First-principles data

In the lab, unstrained GaSe (phase not stated) shows a refractive index of 3 (at 514 nm, coarsely rounded value). HSE06+D3 gives β-GaSe in P63/mmc (+1% uniaxial strain along [0001]) an onset energy of strong light absorption (abs. coeff. 10/μm) of 3.640 eV, a R(589 nm) of 21.60 %, a 589 nm refractive index of 2.737, an optical constant k at λ = 589 nm of 0.011, a 193 nm refractive index of 2.031 and an optical constant k at λ = 193 nm of 2.085.

B3PW91 predicts that K₂HfHF₅ in Amm2 (pressurized to 4 GPa) has an onset energy of strong light absorption (abs. coeff. 10/μm) of 7.331 eV, a R(589 nm) of 5.031 %, a 589 nm refractive index of 1.578, an optical constant k at λ = 589 nm of 0.000, a 193 nm refractive index of 1.769 and an optical constant k at λ = 193 nm of 0.000.

As measured, unstrained SnO2 (rutile, P42/mnm) has a refractive index of 2 (approximate). SCAN predicts that alpha-PbO2-type SnO2 in Pbcn (-1.5% biaxial strain in the (100) plane) has an onset energy of strong light absorption (abs. coeff. 10/μm) of 4.180 eV, a R(589 nm) of 12.53 %, a 589 nm refractive index of 2.096, an optical constant k at λ = 589 nm of 0.005, a 193 nm refractive index of 2.265 and an optical constant k at λ = 193 nm of 0.541.

GW (G0W0@PBEsol) gives In₂GeF₄ in I4/mmm an onset energy of strong light absorption (abs. coeff. 10/μm) of 2.947 eV, a R(589 nm) of 20.53 %, a 589 nm refractive index of 2.657, an optical constant k at λ = 589 nm of 0.000, a 193 nm refractive index of 1.293 and an optical constant k at λ = 193 nm of 1.025.

As measured, unstrained CdGeP2 (chalcopyrite, I-42d) has a refractive index of 3.15 (at 10600 nm). DFT (LDA) predicts that chalcopyrite cadmium germanium phosphide in I-42d (+2.4% biaxial strain parallel to (110), zero out-of-plane strain) has an onset energy of strong light absorption (abs. coeff. 10/μm) of 1.531 eV, a R(589 nm) of 42.62 %, a 589 nm refractive index of 3.797, an optical constant k at λ = 589 nm of 1.859, a 193 nm refractive index of 1.212 and an optical constant k at λ = 193 nm of 2.410.

In experiments on SnTe (Fm-3m), the refractive index is 6.5 (at 1000 nm, 298 K). OFR2 gives SnTe in F-43m an onset energy of strong light absorption (abs. coeff. 10/μm) of 0.928 eV, a R(589 nm) of 30.70 %, a 589 nm refractive index of 3.140, an optical constant k at λ = 589 nm of 0.993, a 193 nm refractive index of 1.038 and an optical constant k at λ = 193 nm of 1.631.

SCAN gives Hg₂Cd₂S₃Se in Pmm2 an onset energy of strong light absorption (abs. coeff. 10/μm) of 2.130 eV, a R(589 nm) of 24.77 %, a 589 nm refractive index of 2.899, an optical constant k at λ = 589 nm of 0.458, a 193 nm refractive index of 2.000 and an optical constant k at λ = 193 nm of 1.600.

M06-HF predicts that sodium hydrogen selenide (NaHSe) in Ama2 has an onset energy of strong light absorption (abs. coeff. 10/μm) of 8.392 eV, a R(589 nm) of 4.843 %, a 589 nm refractive index of 1.564, an optical constant k at λ = 589 nm of 0.000, a 193 nm refractive index of 1.712 and an optical constant k at λ = 193 nm of 0.000.